Formula; Space group; Method; Theoretical band gap [eV]
Mo₃Nb₄Ti; Pmmm; r2SCAN; 0.0